Task: estimate the r2SCAN meta-GGA result for PdAc2LiO6 (P21/c, monoclinic).
Answer: electrons per atom (filled shells, O 2p) 4.8 and band centre from the Fermi level (filled shells, O 2p) -2.01 eV

Task: estimate the HSE06 hybrid DFT result for MoW2Se4S2 (P3m1, trigonal).
Answer: computed least direct gap 0.74 eV, computed band gap with spin-orbit coupling 0.47 eV and computed least direct gap with spin-orbit coupling 0.47 eV